Simulation summary

| Formula | System | Method | Remark | E$_{B}$(Ru 3d5/2) (E$_{F}$ = 0, calibrated to one experimental line) [eV] | Ru 3d5/2 CLS relative to the substrate component [eV] | Initial-state contribution to the substrate-referenced ruthenium 3d5/2 binding-energy shift [eV] | Ru 3d5/2 core-level shift from the substrate line (final-state part only) [eV] |
|---|---|---|---|---|---|---|---|
| bare Ru(0001) | surface Ru atom (bonded to 9 Ru, and to Cl of the adsorbate; level with the adsorbate-free surface's top heavy atom; one of 3 alike) beside intact adsorbed SiCl4, coverage 0.99 per nm² | r2SCAN ΔSCF on r2SCAN+rVV10 geometries | its lab check passed, but had no case like this; at best metastable, as a reacted form is lower | 279.67 | -0.33 | -0.27 | -0.06 |